DFT results

When an In atom (bonded to 5 O at 2.09 to 2.37 Å) in amorphous 1:1:2 indium-gallium-zinc oxide (defect-free, quenched sample 3) is calculated with r²SCAN (remark: such values missed their lab check, which had only other elements; a learned potential made the glass), the quadrupole coupling C_Q of ¹¹⁵In is -233 MHz and the field-gradient asymmetry η is 0.68.
When CSnTi₂ MAX phase is calculated with r²SCAN+SOC (remark: not checked against measurements), the product ρλ of resistivity and mean free path (constant mean free path, along a) is 10.4 ×10⁻¹⁶ Ω m², the product ρλ of resistivity and mean free path (constant mean free path, along c) is 28.2 ×10⁻¹⁶ Ω m² and the product ρλ of resistivity and mean free path (constant mean free path, averaged over directions) is 13.2 ×10⁻¹⁶ Ω m².
We ran r²SCAN on PtPb in P63/mmc (r2SCAN structure) and found that its mean Fermi velocity is 9.68 ×10⁵ m/s.
We ran r²SCAN ΔSCF on r²SCAN+rVV10 geometries on a Zn atom (bonded to 2 Cl, and to 2 O of the surface) of intact adsorbed ZnCl2 on clean surface of InGaZnO₄ in the amorphous phase (coverage 0.86 per nm²) (remark: not checked against measurements; one small patch, and a learned potential made the glass) and found that its core-level Zn 2p3/2 binding-energy shift (relative to Zn bonded to 2 Cl in gaseous ZnCl2) is -2.36 eV, its initial-state part of the Zn 2p3/2 shift (relative to Zn bonded to 2 Cl in gaseous ZnCl2) is -1.08 eV and its final-state (screening) part of the Zn 2p3/2 shift (relative to Zn bonded to 2 Cl in gaseous ZnCl2) is -1.28 eV.
We ran PBE0-D3(BJ) on gaseous In(dmap)3 (dmap: 1-dimethylamino-2-propoxo) and found that its dipole moment is 3.25 D, its HOMO energy is -6.14 eV, its theoretical HOMO-LUMO gap is 5.85 eV, its zero-point energy is 1359.7 kJ/mol, its standard entropy at 298 K is 741 J/(mol K) and its harmonic wavenumber of the strongest infrared band is 3002 cm-1.
When interstitial B at the 30° Shockley partial in Si in Fd3̄m (Burgers vector 1/6⟨112⟩, line along ⟨110⟩, glide plane (111), core structure: glide set, with its core atoms paired along the line, one defect per 15.4 Å of line) is calculated with dielectric-dependent r²SCAN hybrid on r²SCAN geometries (remark: the same calculation in r2SCAN missed its lab check), the binding energy to the dislocation (positive if they attract, Fermi level at mid-gap, charge 0 at the core and +1 in the bulk) is 1.11 eV.
When an O atom (bonded to 2 In and 2 Zn; 2.85 Å from the defect) at interstitial H (charge -1; as H on metal; nearest metals In at 2.1 Å, In at 2.2 Å, In at 2.2 Å, In at 2.9 Å and Zn at 2.9 Å) in amorphous In-Ga-Zn oxide (In:Ga:Zn = 5:1:6) is calculated with r²SCAN (remark: not checked against measurements; a learned potential made the glass; usually not the lowest form at this charge; without the cell's charged background, about 0.2 eV higher per unit of positive charge; with the core hole its sign may differ), the initial-state O 1s binding-energy shift (relative to its element's mean in the defect-free film) is -0.03 eV and the initial-state O 1s binding-energy shift (relative to the same atom without the defect) is -0.07 eV.
When an extra Al atom in amorphous TiO2 (Fermi level at mid-gap) is calculated with PBEsol on r²SCAN geometries (remark: not checked against measurements; a learned potential made the glass), the most stable charge state is 3 e.
We ran DD-r²SCAN on Y on Si's site in 4H-SiC in P63mc (in its lowest form at each charge) (remark: not checked against measurements) and found that its lowest principal value of the elastic dipole (positive if it expands the crystal) (charge 0) is 15.8 eV, its middle principal value of the elastic dipole (positive if it expands the crystal) (charge 0) is 22.1 eV and its highest principal value of the elastic dipole (positive if it expands the crystal) (charge 0) is 24.1 eV.
When the gas-phase reaction Pb(OMe)4 → Pb(OMe)3 + OMe is calculated with a collision-limit estimate on ωB97M(2)//PBE0-D3(BJ) (remark: not checked against measurements), the log10 of an upper bound on the high-pressure rate constant in s⁻¹ (200 °C) is -1.5, the log10 of an upper bound on the high-pressure rate constant in s⁻¹ (300 °C) is 2.1 and the log10 of an upper bound on the high-pressure rate constant in s⁻¹ (400 °C) is 4.7.
When the aqueous cleavage of the Si-Cl bond of Si(OSiH3)(OH)2-Cl (a cluster model of SiO2 with leftover Cl) by F⁻ (3 further explicit waters, etchant at 1 mol/L, associative path) is calculated with PBE0-D3(BJ)/SMD//B3LYP-D4 (remark: this method missed its lab check; the change with temperature is unreliable), the log10 of the Eyring rate per bond in s⁻¹ (80 °C, 1 mol/L of etchant) is 6.6.
When monoclinic HfO₂, space group P21/c, with Si substituted on 6.25% of the cation sublattice (clamped to the polar phase's (001) plane at -2% biaxial strain, in its own lowest orientation, one quasi-random Hf30Si2O64 cell) is calculated with r²SCAN+rVV10, the effective coordination number of Si is 5.4, the mean bond length of Si is 1.813 Å, the effective coordination number of Hf is 6.5, the mean bond length of Hf is 2.106 Å, the effective coordination number of O is 3.2 and the mean bond length of O is 2.075 Å.
We ran HSE on Nb3Bi in Pm-3n (r2SCAN structure) and found that its ballistic conductance per area (across the (001) plane) is 0.181 ×10¹⁵ S/m², its ballistic conductance per area (across the (110) plane) is 0.191 ×10¹⁵ S/m² and its ballistic conductance per area (across the (111) plane) is 0.195 ×10¹⁵ S/m².
We ran ωB97M-V/C-PCM//B3LYP-D4 on the aqueous oxidation of the Si-Si bond of Si(OSiH3)(SiH3)2-SiH3 (a cluster model of silicon under its native oxide) by peracetic acid (3 further explicit waters, etchant at 1 mol/L, multistep oxidation) (remark: this method missed its lab check) and found that its Gibbs energy of the reactant complex relative to the separated reactants (25 °C) is 34.5 kJ/mol, its Gibbs energy of the intermediate relative to the separated reactants (adduct, 25 °C) is 84.6 kJ/mol, its Gibbs energy of the second transition state relative to the separated reactants (Si-O forms, Si-Si breaks, O-O breaks and H transfer, 25 °C) is 115.3 kJ/mol and its Gibbs energy of the product complex relative to the separated reactants (25 °C) is -489.7 kJ/mol.
We ran DFT-LDA on wurtzite AlN with Si on 6.25% of the cation sites and compensating vacancies on 2.08% of the cation sites ((0001) film at +1% biaxial strain, one quasi-random Al44Si3N48 cell) (remark: the same calculation in HSE06 missed its lab check) and found that its theoretical band gap (counting any defect levels) is 2.81 eV.
We ran r²SCAN on Hᵢ in C-type O₃Y₂ (charge +1, C1 symmetry, local vibrational mode: the 2nd highest of 3, a bend or wag of H across its bond to O) and found that its share of the mode's kinetic energy (on the defect's H) is 0.95, its share of the mode's kinetic energy (on an O 0.99 Å from the defect's H) is 0.02 and its angle of the motion from a ⟨100⟩ direction (for the defect's H) is 24 degrees.
When CH₃NH₂* dissociation into CH₃* and NH₂* on Ru(101̄1) is calculated with r²SCAN+rVV10//rev-vdW-DF2 (remark: the same calculation in rev-vdW-DF2 missed its lab check), the activation barrier from the adsorbed reactant is 1.71 eV and the energy of the transition state relative to the gas-phase reactant is 0.14 eV.
We ran HSE06 on r²SCAN geometries on slip by 1/2[1-10] on (111) in BN in F4̄3m (in the glide set) (remark: not checked against measurements) and found that its unstable stacking fault energy (relaxed only along the normal) is 12283 mJ/m².
We ran r²SCAN+rVV10 on cubic (B1) AlN with 6.25% Be on the cation sublattice and 2.08% compensating vacancies on the N sublattice (stress-free, one quasi-random Al45Be3N47 cell) and found that its mean Bader charge of Al is 2.54 e, its mean Bader charge of Be is 1.74 e and its mean Bader charge of N is -2.54 e.
When the gas-phase dissociative ionization e⁻ + GaF3(py) → GaF2(py) + F⁺ + 2 e⁻ (py: pyridine) is calculated with B2GP-PLYP-D3(BJ)//ωB97X-D3(BJ) (remark: not checked against measurements), the thermochemical threshold energy at 0 K is 23.07 eV.
We ran a collision-limit estimate on r²SCAN-D4//PBE0-D3(BJ) on the gas-phase reaction MoCl5(NEt2) → MoCl5 + NEt2 (remark: not checked against measurements; the program warned about an electronic state) and found that its log10 of an upper bound on the high-pressure rate constant in s⁻¹ (200 °C) is 4.0, its log10 of an upper bound on the high-pressure rate constant in s⁻¹ (300 °C) is 6.7 and its log10 of an upper bound on the high-pressure rate constant in s⁻¹ (400 °C) is 8.7.
We ran transition-state theory on ωB97M-V//r²SCAN+rVV10 on HfCl4 adsorbed on a full inhibitor layer of butylphosphonic acid (bound by BuPO3H2 + OH* → PC4H10O3* + H2O; 3.4 per nm²), less one molecule per cell, on OH-terminated amorphous SiO₂ (4.1 OH nm⁻²) (1.45 nm² cell) (remark: not checked against measurements; one patch of a glass that a learned potential made; the slab has a lower form; with estimated vibrations) and found that its Arrhenius activation energy of molecular desorption (250 °C) is 2.63 eV, its log10 of the rate constant of molecular desorption in s⁻¹ (150 °C) is -13.4, its log10 of the rate constant of molecular desorption in s⁻¹ (250 °C) is -7.4 and its log10 of the rate constant of molecular desorption in s⁻¹ (350 °C) is -3.3.
We ran ωB97X-D3(BJ) on gaseous SiCl3(StBu)⁺ (doublet, cation of: (tert-butanethiolato)trichlorosilane) and found that its zero-point energy is 3.543 eV.
We ran DD-r²SCAN on Au on Hf's site in monoclinic HfO2 in P21/c (in its lowest form at each charge) (remark: not checked against measurements) and found that its relaxation volume (charge +1, Fermi level at the valence band top) is 0.0 Å³, its relaxation volume (charge +1, Fermi level at the conduction band bottom) is 1.2 Å³, its slope of the formation energy with tensile biaxial strain in the (001) plane (charge +1, Fermi level at the valence band top) is 105 meV/% and its slope of the formation energy with tensile strain under uniaxial stress along [100] (charge +1, Fermi level at the valence band top) is 23 meV/%.